Computed values

ωB97M-V//r2SCAN+rVV10 run on (001)-oriented monoclinic HfO₂ with an aminated surface of 3.8 NH₂ bridges and 3.8 OH bridges per nm², inhibitor layer of butanethiol (bound by BuSH + NH2* → C4H9S* + NH3), 1.06 nm² cell (remark: r2SCAN+rVV10 missed its lab check on layers' densities and losses; the slab has a lower form) finished: mean reaction energy of the molecules added between 0 and 0.9 per nm² = -0.27 eV, mean reaction energy of the molecules added between 0.9 and 1.9 per nm² = -0.38 eV, mean reaction energy of the molecules added between 1.9 and 2.8 per nm² = -0.49 eV, mean reaction energy of the molecules added between 2.8 and 3.8 per nm² = -0.57 eV
r2SCAN+rVV10 on rev-vdW-DF2 geometries run on clean Cu(100), ordered monolayer of the phosphonic acid C4H11O3P (R-PO(OH)2 → RPO3H* + ½ H2, R = butyl) (remark: not checked against measurements; a small difference, which magnifies errors) finished: ΔE_rxn per additional molecule for a coverage change from 3.94 to 4.51 nm⁻² (exothermic if negative) = -3.2 eV